Calculated properties

* a single Cu adatom at a B step (with a triangular microfacet), with In in every second site of its edge, of Cu(111): r2SCAN+rVV10 (remark: this method missed its lab check on metal adatoms; the added element's arrangement is assumed; one such structure, met by chance) free-atom-referenced adsorption energy once the atom has entered or restructured the surface -3.947 eV